According to DFT-LDA, rhombohedral C2CuNZr4 (R-3m) has an electronic density of states near the Fermi level (within about 0.2 eV) of 0.614 states/eV per atom.
At the AM05 level, an antimony dopant on a cobalt site (Sb_Co) (6-fold site) in cubic Co7Ge6Hf4 (Im-3m) (1 in 14) (remark: doubtful: it includes the strain energy of another functional's geometry) shows a substitution energy E_sub of 5.00 eV.
According to HSE06 hybrid DFT, rhombohedral CoNi3 (R-3m) (remark: doubtful: the cell isn't fully relaxed) has a magnetic moment of 1.17 μ_B/atom. In the lab, Co0.25Ni0.75 (alloy, Fm-3m) shows a saturation moment per atom of 0.89 μB.
At the r2SCAN meta-GGA level, a bismuth dopant on a phosphorus site (Bi_P) in chalcopyrite-type CuN2P (1 in 8) shows a substitution energy E_sub of 5.92 eV.